Cd₃(C₄O₄)₂(OH)₂ in No. 12 by r2SCAN+rVV10 -> effective mass of holes in the b direction 0.93 mₑ, m*_h (∥ [101]) 2.0 mₑ